DFT results

compound; symmetry; system; theory; remark; result; experiment
Ga1 Ir2 O6; P42/mnm, #136; (110) facet; r2SCAN meta-GGA; -; work function 6.27 eV; -
BeTe; F-43m; -; QSGW; -; calculated band gap 3.55 eV; band gap 2.8 eV (indirect)
Cr1 Ga2 Pt4; Pnma, #62; (001) facet; r2SCAN meta-GGA; on (001), O next to Ga, H to Pt; "barrier to splitting adsorbed H2O in r2SCAN 0.70 eV; barrier to splitting gaseous H2O in r2SCAN 0.27 eV; transition-state energy for splitting H2O in r2SCAN 0.27 eV"; -
Al3 Ga1 N4; P63mc, #186; -; r2SCAN meta-GGA; -; holes' distance to the next band at their edge 0.09 eV; -
Ag1 La1 Pd5 S8 Th1; Pmm2, #25; -; GGA-PBEsol; -; bulk modulus 110 GPa; -
Heusler Ni2TiGa; Fm-3m, #225; (110) facet, slab: large; r2SCAN meta-GGA; -; adsorption energy of O by r2SCAN -1.98 eV; -
half-Heusler NbRuSb; F-43m; (110) surface; r2SCAN meta-GGA; -; surface energy 1.97 J/m2; -
C1 Mo1 N2 Zr2; I4/mmm, #139; -; r2SCAN meta-GGA; -; "shear modulus 156 GPa; Young's modulus 393 GPa"; -
C23 Si25; P3m1, #156; -; r2SCAN meta-GGA; -; electronic permittivity by r2SCAN 7.08; -
Fe1 Ge3 K1 O8; P-1, #2; -; r2SCAN+U; -; net magnetic moment 0.00 μB/atom; -
Te1 Zn1; P42/mnm, #136; (001) facet, slab: large; the study of adsorption in HSE06+D4 (starting from r2SCAN+rVV10's structures); -; adsorption energy of CO by HSE06+D4 -0.40 eV; -
Ba2 Ca2 Fe5 La1 O13; Ima2, #46; (010) facet; r2SCAN+U; -; surface energy 1.23 J/m2; -